DFT results

Within RPBE, Co diffusion along the bcc Nb Σ5[001](210) STGB (remark: the same calculation in r2SCAN missed its lab check) is found to have an energy of Co in the substitutional position above its ground-state configuration there of 0.24 eV, an energy difference between the substitutional Co–vacancy pair on Nb sites and the most stable state of Co there of 0.86 eV and a ΔE<sub>int</sub> for Co (interstitial or interstitialcy, relative to the most stable Co state there) of 0.00 eV.